According to AM05, Ti4N4SO in Cm, monoclinic has an energy of formation of -1.68 eV per atom.
At the PBEsol level, antimony replacing tin (Sb_Sn) in α-SnO in P4/nmm, tetragonal (25% Sb doping) shows a density of states within about 0.4 eV of the Fermi level of 0.200 states/eV per atom.
According to LDA, neutral antisite scandium on the ruthenium sublattice (Sc_Ru) in intermetallic ScRu in R-3m, rhombohedral ((111) biaxial strain ε = +2%, 32-atom cell, Sc-rich limit) (remark: doubtful: it includes the strain energy of another functional's geometry) has a defect formation energy of -1.05 eV.
According to r2SCAN, Bi substituting for Te in PtTe in R-3m (1 in 14) has a density of states within about 0.4 eV of the Fermi level of 0.429 states/eV per atom.